Simulation summary

Within PW6B95-D3(BJ)//ωB97X-D3(BJ), the vapor-phase ligand metathesis of ReF<sub>6</sub> with AlH(CH<sub>3</sub>)<sub>2</sub> giving ReHF<sub>5</sub> and Al(CH<sub>3</sub>)<sub>2</sub>F (remark: not checked against measurements; strong spin-orbit coupling is left out) is found to have a transition-state enthalpy at 298 K (relative to the separated reactants, doublet path, step 2 of 2) of -135.9 kJ/mol.
Within ωB97M-V//ωB97X-D3(BJ), the gas-phase addition Mo((CH3)3CN)2Cl2 + BH3 → MoH(BH2NC(CH3)3)((CH3)3CN)Cl2 (remark: not checked against measurements) is found to have a transition-state enthalpy at 298 K (relative to the separated reactants, singlet path, step 2 of 2) of -93.0 kJ/mol.